- O impurity at the bcc Mo Σ9 (221)[1-10] symmetric tilt GB, interstitial, 1.12 solute atoms per nm²: DFT (r2SCAN) minimum O-Mo distance 2.05 Å, O solute Bader net charge -1.23 e, extra boundary-normal displacement of the grains compared with the clean boundary (positive = expansion) 0.05 Å